Computed values

Gd4Si3O12 (R3) by HSE06 => formation enthalpy -3.31 eV/atom
tetragonal CsRu₄Al₂As₂ (P4/mmm, no. 123) by r²SCAN (remark: the magnetic order is undecided) => magnetic moment per atom 0.10 μ_B/atom
ScSeBr (Pmmn) by r2SCAN+rVV10 => shear modulus 21 GPa, E-modulus 50 GPa
orthorhombic Li₂PdGeO₄ (Pnnm, no. 58), (001) surface by r²SCAN => E_vac − EF 5.39 eV
Hf5Ir3B (P63/mcm) by PBEsol => formation enthalpy -0.71 eV/atom
CeBiMg2Mo6O24 (P21) by HSE06 => calculated minimum direct band gap 2.14 eV
orthorhombic K₂Zn₂Al₇P₉ (Imm2, no. 44) by HSE06 => calculated bandgap 1.54 eV
rhombohedral MnFe₅Si₄ (R-3m, no. 166) by r²SCAN => formation enthalpy -0.25 eV/atom
triclinic CuMgF₆ (P-1, no. 2) by r2SCAN+rVV10 => volume per atom 10.9 A^3/atom
trigonal Pt₂Cu₃Bi₂Sb₄ (P-3m1, no. 164) by r2SCAN+D4 => formation enthalpy -0.16 eV/atom
orthorhombic yttrium orthoferrite (Pnma, no. 62) by PBEsol => shear modulus 75 GPa, E-modulus 198 GPa
rhombohedral CaYO₂ (R-3m, no. 166) by r²SCAN => volume per atom 16.7 A^3/atom
CeThO4 (P63mc), (0001) surface by r2SCAN+rVV10 (remark: may be polar) => γ_surf 0.64 J m-2
rhombohedral SrZr₄C₃N₂ (R-3m, no. 166), (0001) surface by r²SCAN => E_vac − EF 2.71 eV
inverse spinel nickel aluminate (P4₁22, no. 91), neutral O vacancy (V(O)) by r2SCAN+U => change in total supercell magnetisation on introducing a vacancy 0.00 μ_B
orthorhombic SrCa₃Mn₈O₁₆ (Pmn2₁, no. 31) by r2SCAN+U => largest atomic magnetic moment 3.37 μ_B, spontaneous magnetization 0.00 T, energy of the lowest non-ferromagnetic order relative to the ferromagnetic state -35 meV per magnetic atom
Ta4Au2C3 (P-3m1), (0001) surface, slab: large by r²SCAN => E_ads(F) from r2SCAN -0.02 eV
orthorhombic LiBiMgMoO₆ (Pnma, no. 62) by r²SCAN => volume per atom 13.9 A^3/atom
orthorhombic ZrPtGe (Pnma, no. 62), (101) surface by r²SCAN => γ_surf 1.86 J m-2
trigonal KLiNb₂O₄ (P-3m1, no. 164) by r²SCAN => B0 159 GPa
trigonal KHf₂As₃ (P-3m1, no. 164) by r2SCAN+rVV10 => theoretical density 7.30 g/cm³, formation energy with respect to competing phases -36 meV per atom, cohesive energy 4.93 eV/atom, density of states at the Fermi energy 0.17 per eV per atom
Fe2(TeO3)3 (P63/m) by r²SCAN => calculated bandgap 2.10 eV
Cu4Ti3O8 (R-3m) by HSE06 => calculated bandgap 1.90 eV
monoclinic Ga₂Ti₂Sn₂O₉ (P2₁, no. 4) by r²SCAN => volume per atom 13.2 A^3/atom
MgZn2In4Al3SnSbN12 (P1) by r2SCAN+rVV10 => B0 160 GPa
tetragonal Ca₂MgPd₁₃Si₂ (P4mm, no. 99), (100) surface by r²SCAN => γ_surf 1.51 J m-2
monoclinic Ta₂SiTe₄ (P2₁/c, no. 14) by r2SCAN+rVV10 => shear modulus 29 GPa, E-modulus 70 GPa
orthorhombic SrY₄Ga₅ (Cmcm, no. 63) by r2SCAN+rVV10 => volume per atom 24.9 A^3/atom
monoclinic TlSr₂MoReTcO₁₂ (C2/c, no. 15) by HSE06 => calculated minimum direct band gap 1.90 eV
MgV2O6·2H2O (C2/m), (311) surface by r2SCAN+rVV10 => γ_surf 0.50 J m-2
cubic RuTeS (P2₁3, no. 198) by r2SCAN+rVV10 => shear modulus 100 GPa, E-modulus 244 GPa
kotoite (magnesium orthoborate), (011) surface by r²SCAN => ionization potential (IP) 6.63 eV